Calculated properties

In5P2As2Sb (Cm), +1.6% strain along [100], no Poisson relaxation by DFT (PBEsol) -> calculated band gap 0.00 eV
Hf2C (R-3m) by HSEsol -> volume 16.1 Å³/atom